Simulation summary

- W2TeO9 (P-3m1): PET-OMAD-S (machine-learned potential) shear modulus (Hill average) 121.3 GPa, Young's modulus (Hill average) 306.8 GPa, elastic constant C11 375.5 GPa, elastic constant C12 101.8 GPa, elastic constant C13 173.8 GPa, elastic constant C33 303.3 GPa
- WSSe, isolated sheet, biaxial strain ε∥ = -1%: HSE06@PBE ionization potential 5.5 eV
- NiFe5 (Cmmm), -0.5% axial strain in the [100] direction: PBEsol volume 11 Å³ per atom
- Co2AgTi (P-6m2): PBE formation energy 0.2 eV per atom
- NiLiO2 (R-3m), 10 GPa: PBEsol density 5.239 g/cm³, mean distance to the nearest neighbour 1.952 Å, mean distance from the Ni site to its 4 nearest neighbours 1.925 Å [experiment: NiLiO2 (layered, R-3m) at ambient pressure: density = 4.8 g/cm³ (theoretical (crystallographic) density)]
- NbW3S8 (P-6m2): GFN1-xTB (tight binding) (remark: without LO-TO splitting) highest zone-center phonon frequency 446 cm⁻¹
- Ti2NbZrSi4 (Pmmm): PBEsol formation energy -0.5 eV per atom
- VHfTe4 (P2/m): rev-vdW-DF2 volume 27 Å³ per atom
- TiKS2 (R-3m), (11-20) plane strained biaxially by +1.5%: MACE-MPA-0 (machine-learned potential) energy relative to the unstrained cell 3.253 meV/atom, mean in-plane stress, positive in tension 1.601 GPa
- ZnCoOTe (P3m1): CHGNet 0.3.0 (machine-learned potential) volume 19 Å³ per atom
- Bi3Sb5 (Cm), Cm atomic arrangement with 58% mixed pairs: SevenNet-l3i5 (machine-learned potential) bulk modulus 39 GPa
- NbTiCN (P4/mmm): WC volume 10 Å³ per atom
- TiSe2, sheet, -2% biaxial strain in its plane: PBE work function 5.3 eV
- Ti2PbCaO6 (P4mm), 10 GPa: PBE lattice constant a 3.848 Å, lattice constant c 7.824 Å, density 6.293 g/cm³, mean distance to the nearest neighbour 2.019 Å, shortest distance from Ca to its first shell of neighbours 2.494 Å, longest distance from Ca to its first shell of neighbours 2.494 Å
- ilmenite-type MnCoO3: PBEsol (remark: not the ground state) net magnetic moment 1.2 μB per atom [experiment: saturation moment per atom = 0.144 μB (ilmenite, extrapolated to 0 K and infinite field)]
- V3MoO6 (R3), -1.2% uniaxial strain along [0001]: PET-OMat-S (machine-learned potential) (remark: doubtful: it relaxed to a cell whose proportions differ from the given one's by over 8%) volume 11 Å³ per atom